Crystal, Symmetry, System, Theory, Remark, Result
Cr3CN, Cmcm, -, DFT (r2SCAN), -, lattice parameter a 2.770 angstrom; b lattice parameter 9.179 angstrom; unit-cell edge length c 6.828 angstrom; density ρ 6.964 g/cm3; mean nearest-neighbour (NN) spacing 1.960 angstrom; shortest interatomic distance d_min 1.928 angstrom
(11-20) IrCu3Al6 surface, P3m1, 6.2 Å film, DFT-PBEsol, -, workfunction 4.65 eV
PtCuTe4, P2/m, "neutral Cu vacancy, 48-atom cell", DFT (r2SCAN), -, mean outward relaxation of the nearest neighbours around the defect -0.070 angstrom; maximum displacement of a host atom from its unrelaxed position 0.204 angstrom
Pt3Cu2Al3, P4mm, "neutral Pt-on-Al antisite defect (next to 6 Al, 4 Cu and 2 Pt), 32-atom cell, from the pure elements", DFT-PBEsol, -, energy of formation -0.97 eV
(11-20) ordered Hf0.5Zr0.25Ti0.25N surface, R-3m, 4.7 Å film, rev-vdW-DF2, -, workfunction 3.63 eV
ordered GaP0.625As0.375, P3m1, "Ge at the Ga position (site 2 of 8), 1 in 24", r2SCAN+D3(BJ), doubtful, net μ_spin per cell 0.250 Bohr magnetons; largest local spin magnetic moment μ_spin 0.039 Bohr magnetons
Ba2Mg4Sn3Sb, P-4m2, -, DFT (r2SCAN), doubtful, density of states N(E) averaged over approximately EF ± 0.4 eV 0.218 states/eV per atom
Hf5Se6Te4, Cm, "sheet, 1 layer", rVV10, -, density of states N(E) averaged over approximately EF ± 0.2 eV 0.170 states/eV per atom